Simulation summary

- ordered TiPtSe₀.₅S₁.₅Te₂ [P1]: rev-vdW-DF2 (remark: doubtful: it relaxed to a cell whose proportions differ from the given one's by over 8%) formation energy from the elements -0.7 eV/atom
- HfSbS₄ [C2/m], two-dimensional structure, 1-layer-thick film: r²SCAN+rVV10 (remark: doubtful) WF 5.9 eV
- Ni3Al [Pmmn], (100) surface, 8.1 Å film: HSE12s calculated VBM–CBM gap 0.0 eV; vs measured: bulk Ni3Al (phase not stated): band gap = 0 eV (metallic, no gap)
- intermetallic IrRh₅Al₆ [C2/m], Al-site Ge (Ge_Al) (next to 2 Ir and 6 Rh), 1 out of 18: r²SCAN+SOC (remark: doubtful: it includes the strain energy of another functional's geometry) substitutional energy 2.1 eV
- iron nickel boride (Fe₂NiB₂) [P4/mbm], Fe-site Co (Co_Fe), 1 out of 16: hybrid DFT (HSE06) density of states N(E) averaged over approximately E_F ± 0.4 eV 0.238 states/eV per atom, spin polarisation near the Fermi level -26.26 %, total magnetization of the cell 43.58 μB, largest atomic spin magnetic moment 2.731 μB
- intermetallic Ru₃PtAl₄ [R3̄m]: hybrid DFT (HSE06) density of states N(E) averaged over approximately E_F ± 0.2 eV 0.195 states/eV per atom
- intermetallic InAuCuBi (112̄0) surface [P3m1], 8.7 Å thin film: PET-MAD-S 1.6 (machine-learned potential) E_surf 0.7 J m-2
- InBi [P4/nmm], Te substituting for In, 1 in 16: DFT (r2SCAN) density of states N(E) averaged over approximately E_F ± 0.4 eV 0.300 states/eV per atom
- ordered Ga₀.₂₅Al₀.₇₅P₀.₇₅As₀.₂₅ (112̄0) surface [P3m1], 3.9 Å thin film: PET-MAD-S 1.6 (machine-learned potential) E_surf 0.7 J m-2
- ordered Ga₀.₈Al₀.₂P [R3m], neutral Ga-site vacancy (V_Ga) (site 1 of 4), 40 atoms/cell: DFT (r2SCAN) (remark: doubtful: the moment doesn't fit the electron count, so bands are partly filled on this k-mesh) calculated width of the largest electronic gap close to E_F 1.304 eV, calculated gap between the highest occupied and lowest unoccupied levels 0.000 eV
- Ge [P3̄m1], substitutional Pd (Pd_Ge), 1 out of 36: DFT (PBEsol) (remark: doubtful) substitutional energy 0.4 eV
- intermetallic ZrCuGa [F4̄3m], Zr-site Hf (Hf_Zr), 1 out of 8: DFT (r2SCAN) density of states N(E) averaged over approximately E_F ± 0.4 eV 0.199 states/eV per atom
- Cu₂C₃S₃ [P1̄], Cu-site Ir (Ir_Cu) (site 1 of 3), 1 out of 8: DFT (PBEsol) density of states N(E) averaged over approximately E_F ± 0.4 eV 0.223 states/eV per atom
- YTaN₂O [Pmc2₁]: DFT (PBEsol) wavenumber of the lowest-lying optical phonon at the Brillouin zone centre (negative if imaginary) 83.05 cm^-1
- VPd [P4/nmm], (100) surface, 4.6 Å film: hybrid DFT (HSE06) calculated VBM–CBM gap 0.0 eV
- intermetallic MnGa₁₂ [Im3̄], Mn-site Co (Co_Mn), 1 out of 4: r²SCAN+rVV10 (remark: doubtful: it includes the strain energy of another functional's geometry) substitutional energy 0.3 eV
- C15 TiCo2 [Fd-3m], Cu substituting for Co, 1 in 16: DFT (r2SCAN) density of states N(E) averaged over approximately E_F ± 0.4 eV 1.310 states/eV per atom
- intermetallic Ag₅RhCo₆Al₄ [Fmm2]: HSEsol net spin moment 0.6 μB/atom
- ordered In₀.₅Ga₀.₅Te [I4/mcm]: DFT (PBEsol) a 8.264 Å, unit cell dimension c 6.678 Å, volumetric mass density 6.405 g/cm^3, mean nearest-neighbour distance 2.826 Å, smallest interatomic separation 2.655 Å
- lanthanum lutetium tungsten oxide (LaLu₃W₆O₂₄) [P1]: DFT (r2SCAN) formation energy from the elements -2.8 eV/atom
- zinc bismuth oxide (ZnBi₂O₄) [C2/m], (010) surface plane, 3.4 Å thin film: BEEF-vdW calculated minimum direct band gap 2.220 eV
- ordered Ba₀.₅Sr₀.₅CdCr₂O₈ [P4̄m2]: DD-RSH-CAM calculated VBM–CBM gap 5.5 eV
- Mg₃Cd₃STe₅ [P3m1], neutral Te-site vacancy (V_Te) (site 3 of 5), 48-atom supercell, elemental reference states: hybrid DFT (HSE06) (remark: doubtful: it includes the strain energy of another functional's geometry) formation energy 3.6 eV
- intermetallic Ba₅Mg (100) surface [C2/m], 13.6 Å thin film: DFT (PBEsol) mean nearest-neighbour distance 3.741 Å, vertical distance between the film's topmost and bottommost nuclei 11.11 Å, smallest interatomic separation 3.620 Å